Computed values

- Li₄CuSbO₅ (space group #12): r²SCAN net spin moment 0.00 Bohr magnetons per atom